Within optB88-vdW//rev-vdW-DF2, SiH3Cl adspecies on the Si termination of NiSi2(111) (remark: the same calculation in rev-vdW-DF2 missed its lab check on binding energies) is found to have a harmonic Gibbs free energy of adsorption at 10 Pa and 200 °C of 0.72 eV, a harmonic Gibbs free energy of adsorption at 10 Pa and 300 °C of 0.93 eV and a harmonic Gibbs free energy of adsorption at 10 Pa and 400 °C of 1.13 eV.

an isolated TiO2(001) slab of 6 cation layers cleaved from bulk anatase (I41/amd) (2×2 cell, with 3 H2O taken up on each face per 57 Å² cell) was studied in one-shot HSE06 on r²SCAN+rVV10 orbitals and geometries (remark: the same calculation in r2SCAN+rVV10 missed its lab check), where its surface formation energy (mean of both faces, relative to the crystal and free H2O at 0 K) equals 0.22 J/m^2 and its average adsorption energy E_ads per H2O molecule, referenced to the clean slab (negative if favourable) equals -1.030 eV.